HSE06 gives near-interfacial V_O in an amorphous HfO2/InGaZnO4 bilayer, both layers amorphous (6.7 Å into the amorphous InGaZnO4 from interface 2, total charge +1, reaction: H in the O vacancy → the vacancy + H on a nearby anion) (remark: one path at one site in one model; not checked against measurements) a forward barrier of 1.54 eV, a reverse barrier of 0.91 eV and a reaction energy (final less initial state) of 0.63 eV.

r2SCAN predicts that a threefold-coordinated Si atom with one dangling bond and three C neighbours, near the interface between SiO2 and the polar (0001) and (000-1) faces of 4H-SiC (model no. 3) (0.6 Å into the 4H-SiC from interface 1, the Si face, (0001), of 4H-SiC against SiO2, total charge 0, reaction: Si• + H2 → Si-H + H) (remark: one path at one site in one model; the released atom ends up bonded, not free; the reactants have a lower arrangement; the same calculation in HSE06 missed its lab check) has a forward barrier of 0.37 eV and a reaction energy (final less initial state) of -1.78 eV.

LC-ωPBE predicts that an N dangling bond (backed by two Si) near the interface of Si3N4 on the polar faces of Al0.25Ga0.75N (1.8 Å into the amorphous Si3N4 from interface 2, the N face, (000-1), of Al0.25Ga0.75N against Si3N4, total charge 0, reaction: among the atoms of N• + H2, a step that breaks N-H and N-H and forms N-Si, N-H and Si-H) (remark: one path at one site in one model; a more direct path may be much lower; the dangling bond's spin starts on another atom; more than one step, with one saddle converged; not checked against measurements) has a forward barrier of 2.40 eV.

r2SCAN+rVV10 gives near-interface Si dangling bond (back bonds: 2 Si, 1 O) in HfO2 on Si(001) (0.4 Å into the Si from interface 1, the upper (001) face of Si against HfO2, total charge 0, reaction: Si• + HF → Si-F + H) (remark: one path at one site in one model; the released atom ends up bonded, not free; an end point may not be fully relaxed; more than one step, with one saddle converged; the reactants have a lower arrangement; not checked against measurements) a forward barrier of 0.23 eV.

r2SCAN+rVV10 predicts that a near-interface dangling-bond defect on a Si atom bonded to three O atoms, in SiO2 on (001) silicon (model 3) (3.6 Å into the amorphous SiO2 from interface 2, total charge 0, reaction: Si-H + HF → Si-F + H2) (remark: one path at one site in one model; more than one step, with one saddle converged; not checked against measurements) has a forward barrier of 1.61 eV and a reverse barrier of 2.56 eV.

RPBE predicts that a normal Si-Si bond near the interface between SiO2 and Si0.75Ge0.25(001) strained to the Si lattice constant (1.6 Å into the Si0.75Ge0.25 from interface 1, total charge 0, reaction: Si-Si + H2 → Si-H + H-Si) (remark: one path at one site in one model; the reactants have a lower arrangement; not checked against measurements) has a forward barrier of 1.45 eV and a reaction energy (final less initial state) of 0.08 eV.

r2SCAN predicts that regular indium-oxygen bond near the interface of amorphous HfO2 on amorphous InGaZn4O7 (0.7 Å into the amorphous InGaZn4O7 from interface 2, total charge 0, reaction: among the atoms of In-O + H2O, a step that breaks Zn-O, O-Hf, Hf-O, Hf-O and O-H and forms In-O, Zn-O, Hf-O and O-H) (remark: one path at one site in one model; a more direct path may be much lower; not checked against measurements) has a forward barrier of 0.47 eV and a reverse barrier of 0.45 eV.

HSE06 gives near-interfacial V_O in an amorphous HfO2/In3GaZn2O8 bilayer, both layers amorphous (0.5 Å into the amorphous In3GaZn2O8 from interface 1, total charge 0, reaction: the O vacancy + H2 → 2 H on its cations) (remark: one path at one site in one model; not checked against measurements) a forward barrier of 1.01 eV, a reverse barrier of 1.01 eV and a reaction energy (final less initial state) of 0.00 eV.

r2SCAN predicts that an O vacancy near the interface of HfO2/SiO2 on Si(001) (0.3 Å into the Si from interface 1, the upper (001) face of Si against SiO2, total charge 0, reaction: Si-Si + NH3 → Si-NH2 + H-Si) (remark: one path at one site in one model; not checked against measurements) has a forward barrier of 3.81 eV, a reverse barrier of 1.34 eV and a reaction energy (final less initial state) of 2.47 eV.

HISS gives near-interfacial V_O in an amorphous Al2O3/In3GaZn2O8 bilayer, both layers amorphous (0.4 Å into the amorphous In3GaZn2O8 from interface 1, total charge 0, reaction: the O vacancy + H2 → 2 H on its cations) (remark: one path at one site in one model; not checked against measurements) a forward barrier of 0.97 eV, a reverse barrier of 1.66 eV and a reaction energy (final less initial state) of -0.69 eV.

HISS predicts that a near-interface Ga dangling bond with three N back-bonds at SiO2 on both polar faces of Al0.25Ga0.75N (0.6 Å into the Al0.25Ga0.75N from interface 1, the metal face, (0001), of Al0.25Ga0.75N against SiO2, total charge 0, reaction: among the atoms of Ga• + HF, a step that breaks O-H and forms O-H) (remark: one path at one site in one model; a more direct path may be much lower; the reactants have a lower arrangement; not checked against measurements) has a forward barrier of 1.35 eV.

HSE06 gives an N vacancy near the interface of SiO2 on the polar faces of GaN (1.3 Å into the GaN from interface 1, the Ga face, (0001), of GaN against SiO2, total charge +1, reaction: the N vacancy + H2 → 2 H on its cations) (remark: one path at one site in one model; not checked against measurements) a forward barrier of 1.34 eV, a reverse barrier of 1.92 eV and a reaction energy (final less initial state) of -0.59 eV.

HISS predicts that near-interfacial V_O in an amorphous SiO2/InGaZnO4 bilayer, both layers amorphous (1.6 Å into the amorphous SiO2 from interface 1, total charge 0, reaction: the O vacancy + H2 → 2 H on its cations) (remark: one path at one site in one model; the bonds that change differ from those named; may include a change elsewhere in the stack; not checked against measurements) has a forward barrier of 1.92 eV, a reverse barrier of 2.56 eV and a reaction energy (final less initial state) of -0.64 eV.

r2SCAN+rVV10 gives an O vacancy near the interface of orthorhombic Hf0.5Zr0.5O2(100) on amorphous Al2O3 (0.0 Å into the amorphous Al2O3 from interface 1, total charge 0, reaction: among the atoms of the O vacancy + H2, a step that breaks Al-H and Al-H and forms Zr-H and Hf-H) (remark: one path at one site in one model; a more direct path may be much lower; a higher saddle may be missing; more than one step, with one saddle converged; not checked against measurements) a forward barrier of 1.04 eV.

HSE06 gives a regular O atom near the interface of amorphous Al2O3 on β-Ga2O3(-201) (3.1 Å into the amorphous Al2O3 from interface 1, total charge +1, reaction: O-H → H on another O, sought towards the channel's middle) (remark: one path at one site in one model; not checked against measurements) a forward barrier of 0.21 eV, a reverse barrier of 0.28 eV and a reaction energy (final less initial state) of -0.07 eV.

HISS predicts that an unsaturated As bond with As, Ga and In back-bonds, one each, near the interface of Al2O3 on As-terminated In0.5Ga0.5As(001) (1.4 Å into the In0.5Ga0.5As from interface 2, the lower As-terminated (001) face of In0.5Ga0.5As against Al2O3, total charge 0, reaction: among the atoms of As• + H2O, a step that breaks O-H and forms As-H) (remark: one path at one site in one model; a more direct path may be much lower; the reactants have a lower arrangement; not checked against measurements) has a forward barrier of 0.29 eV.

HSE06 gives near-interfacial V_O in an amorphous HfO2/In2O3 bilayer, both layers amorphous (6.5 Å into the amorphous In2O3 from interface 2, total charge 0, reaction: the O vacancy + H2 → 2 H on its cations) (remark: one path at one site in one model; not checked against measurements) a forward barrier of 0.51 eV, a reverse barrier of 0.88 eV and a reaction energy (final less initial state) of -0.37 eV.

HSE06 predicts that a regular O atom near the interface of amorphous Al2O3 on amorphous InGaZn4O7 (0.7 Å into the amorphous Al2O3 from interface 1, total charge +1, reaction: O-H → H on another O, sought towards the channel's middle) (remark: one path at one site in one model; not checked against measurements) has a forward barrier of 0.04 eV, a reverse barrier of 0.35 eV and a reaction energy (final less initial state) of -0.31 eV.

r2SCAN+rVV10 gives a Si dangling bond (backed by two Si and one Ge) near the interface of SiO2 on Si0.5Ge0.5(001) strained to Si (0.8 Å into the Si0.5Ge0.5 from interface 2, total charge 0, reaction: Si• + H2O → Si-OH + H) (remark: one path at one site in one model; the released atom ends up bonded, not free; not checked against measurements) a forward barrier of 1.04 eV, a reverse barrier of 1.63 eV and a reaction energy (final less initial state) of -0.60 eV.

HISS predicts that a Ge dangling bond (backed by three Ge) near the interface of GeO2 on Ge(001) (model 2) (0.2 Å into the Ge from interface 2, total charge 0, reaction: Ge• + H2 → Ge-H + H) (remark: one path at one site in one model; the released atom ends up bonded, not free; not checked against measurements) has a forward barrier of 1.37 eV, a reverse barrier of 1.38 eV and a reaction energy (final less initial state) of -0.01 eV.

r2SCAN gives near-interfacial V_O in an amorphous ZrO2/Al2O3 bilayer, both layers amorphous (0.1 Å into the amorphous Al2O3 from interface 1, total charge +2, reaction: H in the O vacancy + H on a nearby anion → the vacancy + H2) (remark: one path at one site in one model; not checked against measurements) a forward barrier of 1.19 eV, a reverse barrier of 0.32 eV and a reaction energy (final less initial state) of 0.87 eV.

HISS predicts that oxygen vacancy near the interface of (0001)-oriented Al0.25Ga0.75N with Al2O3 (0.8 Å into the amorphous Al2O3 from interface 1, the Ga face, (0001), of Al0.25Ga0.75N against Al2O3, total charge +2, reaction: H in the O vacancy + H on a nearby anion → the vacancy + H2) (remark: one path at one site in one model; not checked against measurements) has a forward barrier of 1.27 eV, a reverse barrier of 0.17 eV and a reaction energy (final less initial state) of 1.10 eV.

r2SCAN+rVV10 predicts that near-interfacial V_O in an amorphous Al2O3/InGa3Zn2O8 bilayer, both layers amorphous (4.9 Å into the amorphous InGa3Zn2O8 from interface 1, total charge 0, reaction: the O vacancy + H2 → 2 H on its cations) (remark: one path at one site in one model; not checked against measurements) has a forward barrier of 0.82 eV, a reverse barrier of 1.05 eV and a reaction energy (final less initial state) of -0.23 eV.

r2SCAN predicts that near-interface Ge dangling bond (back bonds: 2 Ge, 1 O) in Al2O3 on Ge(001) (0.3 Å into the Ge from interface 2, the lower (001) face of Ge against Al2O3, total charge 0, reaction: Ge• + HF → Ge-F + H) (remark: one path at one site in one model; the released atom ends up bonded, not free; the start was held apart, and is no minimum; a doubtful saddle; no saddle lies above both ends; not checked against measurements) has a forward barrier of 0.00 eV.